Calculated properties

According to r²SCAN, Mg₂CdO₃ (P3̄m1, #164) (remark: without LO-TO splitting) has a highest optical phonon frequency at Γ of 603 1/cm.